Calculations on Sc2O [I41/amd] with r2SCAN yield a resistivity from phonons at 300 K (in the basal plane) of 63.91 μΩ cm, a resistivity from phonons at 300 K (along c) of 40.09 μΩ cm, an electron-phonon coupling constant λ of 0.277 and an electrons' mean free path at 300 K of 5.154 nm.

Calculations on TaLaGe [P4/nmm] (lattice fixed to that of LaZrGe) with PBEsol yield a resistivity from phonons at 300 K (in the basal plane) of 52.19 μΩ cm, a resistivity from phonons at 300 K (along c) of 111.7 μΩ cm, an electron-phonon coupling constant λ of 0.310 and an electrons' mean free path at 300 K of 4.650 nm.